1. ScOs2Ga in Fm-3m: PBE crystal density 13.37 g/cm3, decomposition energy (negative if stable) 298 meV/atom, cohesive energy (E_coh) 5.96 eV atom⁻¹, DOS at EF 1.15 per eV per atom